First-principles data

| formula | symmetry | system | method | remark | result |
|---|---|---|---|---|---|
| GaN | - | B substitutional on Ga, charge +1, C3v symmetry, local vibrational mode: the highest of 6, 2-fold degenerate | DFT (r2SCAN) | - | share of the mode's kinetic energy (on the defect's B) 0.67; share of the mode's kinetic energy (on an N 1.53 Å from the defect's B, the higher in share of 2 such) 0.10; share of the mode's kinetic energy (on an N 1.53 Å from the defect's B, the lower in share of 2 such) 0.10; share of the mode's kinetic energy (on an N 1.54 Å from the defect's B) 0.08 |
| InP | - | pair made of a N substitutional on P and an O substitutional on P, charge +1, Cs symmetry, local vibrational mode: the 5th highest of 6, shared by the defect's N and O | DFT (r2SCAN) | the structure may be metastable in r2SCAN | share of the mode's kinetic energy (on the defect's O) 0.60; share of the mode's kinetic energy (on the defect's N) 0.33; angle of the motion from a ⟨111⟩ direction (for the defect's O) 22 degrees |
| 4H-SiC | - | pair made of Si on the C site and Si on the C site, 4H polytype, charge 0, Cs symmetry, local vibrational mode: the 2nd highest of 5, mainly a stretch of Si-Si, in a phonon gap | DFT (r2SCAN) | - | share of the mode's kinetic energy (on a nearby Si, the 4th highest in share of 4 such) 0.05 |
| bixbyite In2O3 | - | pair made of a Si substitutional on In and an O vacancy defect, charge +3, C1 symmetry, local vibrational mode: the 3rd highest of 4, mainly a stretch of O-Si | DFT (r2SCAN) | - | share of the mode's kinetic energy (on an O 1.69 Å from the defect's Si, the higher in share of 2 such) 0.65; share of the mode's kinetic energy (on the defect's Si) 0.17; share of the mode's kinetic energy (on an O 1.69 Å from the defect's Si, the lower in share of 2 such) 0.10; share of the mode's kinetic energy (on an O 1.66 Å from the defect's Si) 0.02 |
| ordered Hf0.5Zr0.5O2 | Pc | pair made of a Si substitutional on Hf and a native O interstitial, polar orthorhombic phase, Hf and Zr in alternate (001) planes, charge +2, at a 4-fold site of O, C1 symmetry, local vibrational mode: the 2nd highest of 5 | DFT (r2SCAN) | - | share of the mode's kinetic energy (on an O 1.63 Å from the defect's Si) 0.39; share of the mode's kinetic energy (on the defect's Si) 0.39; share of the mode's kinetic energy (on an O 1.65 Å from the defect's Si) 0.11; share of the mode's kinetic energy (on an O 1.64 Å from the defect's Si) 0.02 |
| Ge | - | pair made of Al on a lattice site and the H interstitial, at the measured lattice, charge 0, Cs symmetry, local vibrational mode: the 4th highest of 5, mainly a stretch of Ge-Al | DFT (r2SCAN) | the cell may be too small | share of the mode's kinetic energy (on the defect's Al) 0.76; share of the mode's kinetic energy (on a Ge 2.42 Å from the defect's Al) 0.14; share of the mode's kinetic energy (on a Ge 2.41 Å from the defect's Al, the higher in share of 2 such) 0.04; share of the mode's kinetic energy (on a Ge 2.41 Å from the defect's Al, the lower in share of 2 such) 0.04; angle of the motion from a ⟨111⟩ direction (for the defect's Al) 21 degrees |
| 2H-MoS2 | P6_3/mmc | pair made of a Cl substitutional on S and the H interstitial, 2H polytype, at the measured lattice, charge -1, Cs symmetry, local vibrational mode: the 2nd highest of 4 | DFT (r2SCAN) | - | share of the mode's kinetic energy (on the defect's H) 0.99; angle of the motion from the c axis (for the defect's H) 20 degrees |
| o-HfO2 | Pca2_1 | pair made of a Ti substitutional on Hf and the H interstitial, charge -3, C1 symmetry, local vibrational mode: the 3rd highest of 3 | DFT (r2SCAN) | - | share of the mode's kinetic energy (on the defect's H) 0.90; share of the mode's kinetic energy (on an O 2.18 Å from the defect's H) 0.04; share of the mode's kinetic energy (on an O 2.30 Å from the defect's H) 0.03 |
| GaAs | - | pair made of a B substitutional on Ga and an O substitutional on As, charge +1, Cs symmetry, local vibrational mode: the 3rd highest of 4 | DFT (r2SCAN) | the structure may be metastable in r2SCAN | share of the mode's kinetic energy (on the defect's O) 0.51; share of the mode's kinetic energy (on the defect's B) 0.42; share of the mode's kinetic energy (on a Ga 1.98 Å from the defect's O) 0.03; angle of the motion from a ⟨111⟩ direction (for the defect's O) 10 degrees |
| cubic Y2O3 | Ia-3 | pair made of an Al substitutional on Y and a native O interstitial, charge -2, C1 symmetry, local vibrational mode: the 3rd highest of 5, mainly a stretch of O-Al | DFT (r2SCAN) | - | share of the mode's kinetic energy (on an O 1.80 Å from the defect's Al) 0.48; share of the mode's kinetic energy (on the defect's Al) 0.28; share of the mode's kinetic energy (on an O 1.83 Å from the defect's Al) 0.08; angle of the motion from a ⟨110⟩ direction (for the defect's Al) 19 degrees |